Calculated properties

We ran PBEsol on Al2 C3 (No. 12) (remark: doubtful: it relaxed to a cell whose proportions differ from the given one's by over 8%) and found that its bulk modulus is 168 GPa.
We ran PBEsol on Al4 Ga1 Pd1 Sc1 (No. 123) and found that its phonon-limited resistivity at 300 K is 13 μΩ cm.
When Cu1 V3 (No. 65) is calculated with SevenNet-l3i5 (machine-learned potential), the volume is 13 Å³ per atom.
When Ga1 O2 Rb1 (No. 122) is calculated with G0W0+BSE, the refractive index at 589 nm with excitons is 1.791.
We ran HSE06 on Ag1 Au5 Ca2 Ga4 (No. 71) and found that its density of states within about 0.4 eV of the Fermi level is 0.286 states/eV per atom, its highest zone-centre vibration of the computed cell is 225.8 cm⁻¹ and its energy of mixing from CaAg3Ga2 and CaAu3Ga2 in the Cmmm structure is -12.51 meV/atom.
We ran MACE-MPA-0 (machine-learned potential) on Hg2 Mg1 Te5 Zn2 (No. 44) (remark: without LO-TO splitting) and found that its highest zone-center phonon is 249 cm⁻¹.
We ran LDA on W3Si2 (P4/mbm) and found that its formation energy is 0.0 eV per atom.
We ran PBEsol on Hf2 In1 N1 (No. 166) and found that its bulk modulus is 153 GPa.